First-principles data

compound & case & theory & remark & result \\
\hline
α-MoTe$_2$ & at 1.5 GPa & r2SCAN+rVV10 & - & average electron effective mass 0.47 m_0 \\
γ-Nb$_5$Si$_3$ & ε$_{biax}$ = -3% in the (11$\bar{2}$0) plane & r²SCAN & doubtful: the average over energy may be far from the value at the Fermi level itself, and can even change the other way & DOS near E$_F$ (about ±0.4 eV) 0.622 states/eV per atom \\